Calculated properties

r2SCANh gives aluminum orthotantalate (space group Cmc2_1) a calculated minimum vertical band gap of 4.673 eV.
DFT (PBEsol) gives Zr4CAs4 (space group I4/mmm) a mean atomic volume of 25.8 Å³/atom.
PW91 predicts that MnCo3 (space group Pm-3m) (remark: doubtful) has a mean atomic volume of 10.4 Å³/atom.
PET-MAD-S 1.6+D3(BJ) (machine-learned potential) gives HfSSe (space group P-3m1) (+3% biaxial strain in the (0001) plane) a mean atomic volume of 24.7 Å³/atom.